cobalt oxide CoO (No. 160) by PBEsol => calculated E$_{gap}$ 0.00 eV
MgCd$_3$Se$_3$S (No. 160) by LDA => calculated E$_{gap}$ 1.04 eV
cubic CaF$_2$, -0.75% uniaxial strain along [110] by r²SCAN => calculated E$_{gap}$ 8.04 eV [measured: unstrained CaF2 (Fm-3m): band gap = 12.0 eV (approximate value)]
rubidium barium bismuth antimonide Rb$_2$Ba$_2$BiSb (No. 115), on the lattice of K2Ba2BiSb by PBE0 => calculated E$_{gap}$ 2.00 eV
titanium tin oxide TiSnO$_4$ (No. 119) by r²SCAN => calculated E$_{gap}$ 2.78 eV
AlHf2Ti (P4/mmm) by HSE06 => calculated E$_{gap}$ 0.00 eV
Sc$_2$TlO$_4$F (No. 12) by HSE06 => calculated E$_{gap}$ 3.03 eV
ZrNbCN (No. 11) by HSE06 => calculated E$_{gap}$ 0.00 eV
Li$_2$Tl$_2$STe$_3$ (No. 5), +1% biaxial strain in the (001) plane, other dimensions held by evGW@r2SCAN => calculated E$_{gap}$ 1.64 eV
titanium germanide TiGe (No. 63), on the lattice of ZrGe by TM => calculated E$_{gap}$ 0.00 eV
BaCaBiPO$_6$ (No. 146) by r²SCAN => calculated E$_{gap}$ 3.22 eV
CaYAsS (R3m), on the lattice of CaYPS by HSE06 => calculated E$_{gap}$ 0.85 eV
delafossite YCuO2 (R-3m), +2% uniaxial strain along [11-20] by HSE06 => calculated E$_{gap}$ 3.84 eV [measured: unstrained YCuO2 (phase not stated): optical gap = 3.5 eV]
Al$_3$NPAs (No. 156), +2% uniaxial strain along [1-100] by optB88-vdW => calculated E$_{gap}$ 0.00 eV
ordered Mg$_{0.5}$Hg$_{0.5}$S (No. 160), on the lattice of MgCdS2 by HSE06 => calculated E$_{gap}$ 1.75 eV
Pb$_3$Mg$_3$Se$_5$Te (No. 156), on the lattice of Cd3Mg3Se5Te by LDA => calculated E$_{gap}$ 0.77 eV